Computed values

| formula | space group | case | functional | remark | result |
|---|---|---|---|---|---|
| Sc3Al3WO12 | R3, rhombohedral | neutral aluminum vacancy, 38-atom cell, from the pure elements | GAM | doubtful: it includes the strain energy of another functional's geometry | defect formation energy 7.93 eV |
| MgPbSSe | P-6m2 | - | MS2 | doubtful: it includes the strain energy of another functional's geometry | energy of formation -0.91 eV per atom |
| AuAg2In | I4/mmm, tetragonal | - | r2SCAN | - | theoretical band gap 0.00 eV |
| La2Ir3CuP4 | P-4m2, tetragonal | neutral lanthanum vacancy, 30-atom cell, from the pure elements | HSE06 | doubtful: it includes the strain energy of another functional's geometry | defect formation energy 5.40 eV |